Simulation summary

crystal	symmetry	theory	remark	result
intermetallic TaMo	I41/amd	TPSS	-	D(E) averaged from about 0.4 eV below to about 0.4 eV above E_F 0.829 states/eV per atom
ordered Mo0.5W0.5O2	Cmmm	PET-OMAD-S (machine-learned potential)	without LO-TO splitting	highest Γ-point phonon frequency 759 1/cm